## Li2ZnSiSe2Te2 (C2)
DFT-HSE06 results
E_form: -0.78 eV per atom

## Cr6RuPd (Pm-3)
rMS-RPBEl results
remark: doubtful: it includes the strain energy of another functional's geometry
E_form: 0.26 eV per atom

## AgCu9 (C2/m)
DFT-PBEsol results
E_form: 0.04 eV per atom

## ordered Pb3Sn2S3Te0.5Se1.5 (Cm)
DFT-PBEsol results
E_form: -0.48 eV per atom